DFT results

4H-structured BaCeO3 (cell relaxed at zero pressure) was studied in HSE06 on r2SCAN+rVV10 geometries (remark: not checked against measurements; the 4H hexagonal cell's phonons weren't tested), where its ΔE vs. perovskite equals 541.3 meV per formula unit.
Within r2SCAN+rVV10, KTaO3 adopting a defect-pyrochlore lattice (cell relaxed at zero pressure) (remark: not checked against measurements; the defect-pyrochlore cell's phonons weren't tested) is found to have a ΔE vs. perovskite of 339.4 meV per formula unit.
PbHfO3 ilmenite (cell relaxed at zero pressure) was studied in LDA (remark: not checked against measurements; the ilmenite-type cell's phonons weren't tested), where its ΔE vs. perovskite equals 319.4 meV per formula unit.